formula, space group, method, result
magnesium rhodium silicide MgRh₂Si, P4/mmm, MACE-MPA-0 (machine-learned potential), single-crystal elastic constant C44 65.81 GPa; Poisson's ratio (Voigt–Reuss–Hill average) 0.320; longitudinal wave speed c_L in a polycrystal 5.627 km s⁻¹; v_t (polycrystal) 2.896 km s⁻¹; Debye temperature derived from elastic moduli 402.6 K
intermetallic ZrAuZn₄, P6/mmm, PET-MAD-S 1.6 (machine-learned potential), single-crystal elastic constant C44 41.16 GPa; Poisson's ratio (Voigt–Reuss–Hill average) 0.309; longitudinal wave speed c_L in a polycrystal 4.265 km s⁻¹; v_t (polycrystal) 2.242 km s⁻¹; Debye temperature derived from elastic moduli 297.3 K
gallium tin antimonide GaSnSb, P3̄m1, SevenNet-l3i5 (machine-learned potential), single-crystal elastic constant C44 7.27 GPa; Poisson's ratio (Voigt–Reuss–Hill average) 0.351; Vickers hardness (empirical model) 1.522 GPa; longitudinal wave speed c_L in a polycrystal 2.860 km s⁻¹; v_t (polycrystal) 1.371 km s⁻¹; Debye temperature derived from elastic moduli 144.5 K
Cd4SSeTe2, R3m, DFT-PBEsol, single-crystal elastic constant C44 12.62 GPa; Poisson's ratio (Voigt–Reuss–Hill average) 0.359; longitudinal wave speed c_L in a polycrystal 3.438 km s⁻¹; v_t (polycrystal) 1.613 km s⁻¹; Debye temperature derived from elastic moduli 173.8 K
Ba3CdN2O, P4/mmm, SevenNet-0 (machine-learned potential), single-crystal elastic constant C44 23.59 GPa; Poisson's ratio (Voigt–Reuss–Hill average) 0.300; longitudinal wave speed c_L in a polycrystal 3.809 km s⁻¹; v_t (polycrystal) 2.036 km s⁻¹; Debye temperature derived from elastic moduli 234.1 K
L12 TiNi₃, -, DFT-PBEsol, single-crystal elastic constant C44 134.5 GPa; direction-averaged Drude plasma frequency 2.545 eV; orientationally averaged ρλ figure of merit 33.62 10⁻¹⁶ Ω m²; Poisson's ratio (Voigt–Reuss–Hill average) 0.284; longitudinal wave speed c_L in a polycrystal 6.626 km s⁻¹; v_t (polycrystal) 3.640 km s⁻¹
In₃PAs₂, I4̄m2, DFT (LDA), single-crystal elastic constant C44 39.14 GPa; Poisson's ratio (Voigt–Reuss–Hill average) 0.297; Vickers hardness (empirical model) 4.454 GPa; longitudinal wave speed c_L in a polycrystal 4.334 km s⁻¹; v_t (polycrystal) 2.328 km s⁻¹; Debye temperature derived from elastic moduli 258.9 K
intermetallic Zr₄CoPd, P4/mmm, MACE-MPA-0 (machine-learned potential), single-crystal elastic constant C44 52.24 GPa; Poisson's ratio (Voigt–Reuss–Hill average) 0.352; longitudinal wave speed c_L in a polycrystal 4.989 km s⁻¹; v_t (polycrystal) 2.386 km s⁻¹; Debye temperature derived from elastic moduli 297.4 K